Computed values

Formula & Space group & Case & Method & Remark & Result \\
\hline
(102) Ir4SnSb3 surface & Pmmn & slab: large & RPBE & - & RPBE-calculated hydrogen adsorption energy ΔE_H* -0.52 eV; RPBE-calculated sulfur adsorption energy ΔE_S* -0.65 eV; hydrogen adsorption energy minus sulfur adsorption energy calculated with the RPBE functional 0.14 eV \\
IrBe2Al & Fm-3m & - & RPBE & - & RPBE-calculated hydrogen adsorption energy ΔE_H* -0.11 eV \\
CoCuZnGa & F-43m & (110) surface, slab: large & RPBE & - & RPBE-calculated hydrogen adsorption energy ΔE_H* -0.26 eV; RPBE-calculated sulfur adsorption energy ΔE_S* -1.22 eV; hydrogen adsorption energy minus sulfur adsorption energy calculated with the RPBE functional 0.96 eV \\
(10-12) Hf2NbC3 surface & P-3m1 & slab: large & RPBE & - & RPBE-calculated hydrogen adsorption energy ΔE_H* -0.19 eV \\
(111) CrB-type NiB surface & - & - & RPBE & - & RPBE-calculated hydrogen adsorption energy ΔE_H* -0.26 eV; ΔE_CO* (RPBE) -1.01 eV; E_ads(H) − E_ads(CO) (RPBE) 0.76 eV \\
(110) Nb4SiSb4 surface & I4/m & slab: large & RPBE & relaxed again to a volume 8% larger than its try's & RPBE-calculated hydrogen adsorption energy ΔE_H* 0.34 eV; ΔE_OH* (RPBE) -0.22 eV; E_ads(H) − E_ads(OH) (RPBE) 0.55 eV \\
(001) NbMo2O8 surface & Cm & slab: large & RPBE & relaxed again to a c axis 10% longer than its try's & RPBE-calculated hydrogen adsorption energy ΔE_H* -0.29 eV \\
(01-12) Ti2Se3S surface & R-3m & - & RPBE & - & RPBE-calculated hydrogen adsorption energy ΔE_H* -0.35 eV; ΔE_OH* (RPBE) 0.04 eV; E_ads(H) − E_ads(OH) (RPBE) -0.39 eV \\
(211) Mo2CoB2 surface & Immm & - & RPBE & - & RPBE-calculated hydrogen adsorption energy ΔE_H* -0.64 eV; RPBE-calculated nitrogen adsorption energy ΔE_N* -0.89 eV; hydrogen adsorption energy minus nitrogen adsorption energy calculated with the RPBE functional 0.24 eV \\
(31-1) monoclinic CoGe surface & - & - & RPBE & - & RPBE-calculated hydrogen adsorption energy ΔE_H* -0.15 eV \\
CaCu11 & I41/amd & - & RPBE & relaxed again to a volume 8% larger than its try's & RPBE-calculated hydrogen adsorption energy ΔE_H* -0.22 eV; ΔE_CO* (RPBE) -0.82 eV \\
(11-20) SrLaAsTe surface & R3m & - & RPBE & relaxed again to a volume 10% larger than its try's & RPBE-calculated hydrogen adsorption energy ΔE_H* 0.60 eV \\